formula & symmetry & system & theory & remark & energy of substitution [eV] \\
\hline
chalcopyrite zinc tin arsenide & - & Mo_Zn center, 1 in 8 & HSE06 & doubtful: it includes the strain energy of another functional's geometry & 2.63 \\
In3Se4 & P-43m & S substituting for Se, 1 in 16 & MACE-MPA-0 (machine-learned potential) & - & 0.10 \\